Simulation summary

We ran transition-state theory on optB88-vdW//r²SCAN+rVV10 (no better than guessing on published processes) on the initial uptake of tetrakis(dimethylamido)hafnium after the inhibitor bis(dimethylamino)dimethylsilane (100 Pa; a layer with a one-molecule gap in each cell wherever it stays) on adsorbate-free W(110) paired with hydroxylated monoclinic-phase ZrO2(-111) bearing 4.5 bridging OH per square nanometre (10 Pa precursor partial pressure) (remark: r2SCAN+rVV10 missed its lab check on sticking probabilities; first steps on ideal surfaces, not a film's selectivity; this approach missed its lab check on selectivity; uptake on W(110) may be too high) and found that its lg of the substrate-to-substrate uptake rate ratio, W(110) divided by ZrO2, T = 150 °C is 0.0 and its lg of the substrate-to-substrate uptake rate ratio, W(110) divided by ZrO2, T = 250 °C is 0.0.